When In4Ga4P2SbAs5 [Fmm2] is calculated with DFT-PBE, the average distance from Sb to its 4 nearest neighbors is 2.718 angstrom.